Simulation summary

Zr3Ti3Sn2Si [P-62m] by HSE06 => electronic DOS in a window of about ±0.4 eV centered on the Fermi energy 0.321 states/eV per atom, G_VRH 72.52 GPa, modulus of elasticity (Hill average) 181.8 GPa, C11 223.2 GPa, C12 71.25 GPa, C13 93.92 GPa